r2SCAN predicts that CoNi4Sb4Te (Cmcm) has a bulk modulus B of 114 GPa.
r2SCAN predicts that BaAl3Ge (P4/mmm) has a bulk modulus B of 47 GPa.
r2SCAN predicts that V3O7 (Pmma) has a bulk modulus B of 60 GPa.
r2SCAN predicts that Rb8Na3InAl4F24 (Pm-3m) has a bulk modulus B of 47 GPa.